First-principles data

Q: What does r²SCAN give for tellurium grain-boundary diffusion along the CSL Σ5 (310)[001] symmetric tilt boundary in face-centred cubic silver (remark: this method missed its lab check)?
A: The substitutional Te energy relative to the most stable Te site there is 0.00 eV, the substitutional tellurium–silver vacancy pair energy relative to the most stable tellurium state there is 0.21 eV and the energy of the Te interstitial/interstitialcy relative to the lowest-energy Te configuration there is 0.24 eV.